Calculated properties

compound	symmetry	case	method	remark	surface energy [J/m2]
InZr<sub>3</sub>N(130) surface	Cmcm	-	r²SCAN	-	1.67
Al5Si18C20PN4	Pm	(101) surface	r²SCAN	may be polar	3.33
Ta<sub>4</sub>Ir<sub>4</sub>Sr<sub>7</sub>NaO<sub>24</sub>(001) surface	P1	-	r²SCAN	-	1.38
Sc2Pt2SnSb	P-4m2	(103) surface	r²SCAN	-	1.51
Au<sub>2</sub>Ag(01-12) surface	P-3m1	-	r²SCAN	-	0.96
BeNaAsO<sub>4</sub>(112) surface	I-4	-	r²SCAN	-	0.87
AlBe<sub>4</sub>CuO<sub>6</sub>(11-23) surface	P6<sub>3</sub>/mmc	-	r2SCAN+U	may be polar	1.98
Cu<sub>4</sub>Se<sub>4</sub>O<sub>15</sub>(100) surface	Pm	-	r2SCAN+U+rVV10	-	0.42
Sr<sub>3</sub>P<sub>2</sub>O(10-11) surface	R-3c	-	r²SCAN	-	0.70
Al<sub>3</sub>LaC<sub>3</sub>(0001) surface	P6<sub>3</sub>/mmc	-	r²SCAN	-	1.45
Sn<sub>6</sub>NiPr<sub>2</sub>(041) surface	Cmmm	NM calculation	r²SCAN	-	0.82
CuBiSrS<sub>3</sub>(130) surface	Cmcm	-	r²SCAN	-	0.38
NaNbO3	R3c	(11-20) surface	r2SCAN+rVV10	-	1.29
Rb2MgZn2Si2H10	P-1	(010) surface	r²SCAN	perhaps lowered by a distortion	0.20
C<sub>8</sub>O<sub>15</sub>S(102) surface	P2<sub>1</sub>	-	r2SCAN+rVV10	-	0.13
PaSr<sub>2</sub>N<sub>3</sub>(131) surface	C2/m	-	r2SCAN+rVV10	-	0.91
Rh<sub>7</sub>Mg<sub>4</sub>As<sub>6</sub>(100) surface	Im-3m	-	r²SCAN	-	1.42
TaIrSi	F-43m	(311) surface	r²SCAN	may be polar	2.93
La4Cu2Te3	C2/m	(112) surface	PBEsol	-	0.67
Zn<sub>4</sub>Ag<sub>3</sub>(0001) surface	P6<sub>3</sub>/m	-	r²SCAN	-	0.92
RbKMgSnS4	I222	(100) surface	r²SCAN	-	0.26
Rh<sub>2</sub>FeMn(111) surface	Fm-3m	-	r²SCAN	-	2.50
Cu<sub>2</sub>AgSe<sub>2</sub>(100) surface	P-42<sub>1</sub>m	-	r²SCAN	-	0.35
SnSi<sub>2</sub>O<sub>5</sub>(001) surface	P2<sub>1</sub>/c	-	r²SCAN	-	0.36
C14 Al<sub>2</sub>Hf(10-13) surface	-	-	r²SCAN	-	1.87
Na<sub>3</sub>As(21-30) surface	P6<sub>3</sub>cm	-	r2SCAN+rVV10	-	0.48
CdAg<sub>2</sub>GeSe<sub>4</sub>(110) surface	I-4	-	r2SCAN+rVV10	perhaps lowered by a distortion	0.52
ZrGe<sub>8</sub>Si<sub>3</sub>Se<sub>24</sub>(11-1) surface	P1	-	r2SCAN+rVV10	-	0.52
Cu13O7	C2/m	(010) surface	r2SCAN+U+rVV10	-	1.00
AgZn3GaS5	P1	(01-1) surface	r²SCAN	-	0.45
YB<sub>2</sub>C<sub>2</sub>(001) surface	Pbam	another cut of the same face	r²SCAN	-	2.06
Na2W3S4	R-3	(10-11) surface	r²SCAN	-	0.45